Computed values

| Crystal | Symmetry | Theory | Result |
|---|---|---|---|
| GdNpTe4 | P4mm | time-dependent r2SCAN | energy loss at the strongest EEL peak by time-dependent density functional theory 16.5 eV |
| Hg2BeTe3 | Cc | perturbation theory (r2SCAN) | electronic relative permittivity ε_el provided to AMSET 10.8 |